Calculated properties

- the gas-phase dissociative electron attachment e⁻ + RuHF3 → RuHF2⁻ + F: PBE0-D3(BJ)//ωB97X-D3(BJ) (remark: not checked against measurements; a ground state's spin is unsure) thermodynamic threshold energy at 0 K 1.18 eV
- gaseous ZrCl4(NHMe2), name: tetrachloro(dimethylamine)zirconium: ωB97M-V//ωB97X-D3(BJ) Zr 4d contribution to the orbital occupied by the extra electron at the optimized anion geometry 75 %, Cl 3p contribution to the orbital occupied by the extra electron at the optimized anion geometry 15 %, excess-electron MO fraction outside the free atoms' occupied AO shells (optimized anion) 9 %, r_rms of the extra electron's orbital in the relaxed anion 1.6 Å
- dissociative electron attachment to gas-phase CFClBr2 yielding CClBr2⁻ + F: PBE0-D3(BJ)//ωB97X-D3(BJ) (remark: not checked against measurements) thermodynamic threshold energy at 0 K 2.23 eV
- Ge–Si oxidation reaction between HO2⁻ and the GeH(SiH3)(OH)–SiH3 molecular cluster model of SiGe in aqueous solution, reactants plus 3 explicit H2O, etchant conc. 1 M, multistep oxidative route: ωB97M-V/SMD//B3LYP-D4 (remark: this method missed its lab check; the vibrations don't confirm a saddle) electronic energy of the first saddle point (Si–O bond formation) measured from the separated reactants -35.4 kJ/mol